| Compound | Space group | Case | Theory | Volume [Å³ per atom] |
|---|---|---|---|---|
| LaTeCl | P4/nmm | uniaxial strain ε = -2.4% along [110] | SCAN | 28 |